Computed values

Task: estimate the DFT-HSE06 result for Tm₂TeO₆ (P4₂/mnm) (remark: 4f levels left out).
Answer: calculated band gap Eg 4.80 eV

Task: estimate the DFT-r2SCAN result for interstitial H in NbCoAs (Pnma).
Answer: binding energy (BE) of one additional H atom -0.68 eV, partial atomic volume of a single added H atom 2.6 Å³ and change in total magnetic moment of the cell on adding one H atom -0.03 μB